compound & symmetry & functional & volume per atom [Å^3/atom] \\
\hline
ordered Ti₀.₅Zr₀.₅B₂ & P6/mmm, #191 & PET-OMAD-S (machine-learned potential) & 9 \\
HfMgN₂ & R-3m, #166 & TM & 11 \\